Computed values

Formula & Symmetry & Theory & Remark & Formation energy [eV/atom] \\
\hline
Ti3Ru & Fm-3m & r2SCAN & doubtful: the cells may be in different spin or electronic states, so their differences needn't come from the stated change & -0.30 \\
RbCd2BO3Br2 & R32 & SevenNet-l3i5 (machine-learned potential) & - & -1.65 \\
ScZr3 & P4/mmm & vdW-DF-cx & - & 0.03 \\
LaYMn2Co2Sb4 & C222 & MACE-MPA-0 (machine-learned potential) & doubtful: it relaxed to a cell whose proportions differ from the given one's by over 8% & -0.39 \\
HgCd3STe3 & R3m & r2SCAN & - & -0.50 \\
FrNa2AsS4 & I-42m & LDA & - & -0.86 \\
VGeAs & I4mm & TM & doubtful: the cell isn't fully relaxed & -0.36 \\
CaPdAgGa & R3m & r²SCAN+SOC & - & -0.50 \\
MoPt2Au2 & P-3m1 & LAK & doubtful: it includes the strain energy of another functional's geometry & -0.05 \\
NbReSeTe3 & P3m1 & optB88-vdW & doubtful: it includes the strain energy of another functional's geometry & -0.24 \\
Mg3HgZn4Se8 & P3m1 & r2SCAN & - & -0.98 \\
Ba2Al & I4/mmm & PET-MAD-S 1.6 (machine-learned potential) & - & -0.13 \\
Al4NAs2Sb & I-4 & HSE06 & - & -0.53 \\
AlSnSbTe4 & R3m & optPBE-vdW & - & -0.25 \\
Ba2IrZnN & P4/mmm & r2SCAN & - & -0.48 \\
Ti3NbC2 & R-3m & r2SCAN & - & -0.72 \\
Sc3GaSe4Te2 & C2 & BEEF-vdW & - & -1.15 \\
Li2ClBr & I-42d & r²SCAN+D3(BJ)-ATM & - & -1.99 \\
CH2As4 & Pm & HSE06+D3(BJ) & - & 0.36 \\
Rb2AuCl & Cmcm & r2SCAN & - & -1.27 \\
LaPdSb & F-43m & PET-OMat-S (machine-learned potential) & - & -1.12 \\
half-Heusler NbRuSb & F-43m & r2SCAN & - & -0.53 \\
BeZn3S4 & P-43m & MACE-MPA-0+D3(BJ) (machine-learned potential) & - & -0.93 \\
AgAlSe2O8 & C2/m & r2SCAN & - & -1.17 \\
Ca2AlBiO6 & I4/m & SevenNet-0 (machine-learned potential) & - & -2.25 \\
Ca6ZrSe2S6 & Fm-3m & HSE06 & - & -2.17 \\
Al5As3Bi2 & R3m & PBEsol & - & -0.15 \\
In2Al2N3As & Pm & HSE06 & - & -0.35 \\
Zr4Ga3Si5 & Cm & r2SCAN & - & -0.61 \\
ZrAgGa2 & P4/mmm & TM & - & -0.47 \\
AlB3P3As & Pm & PBEsol & - & -0.15 \\
KAuH3 & I4/mmm & PET-MAD-S 1.6 (machine-learned potential) & - & -0.22 \\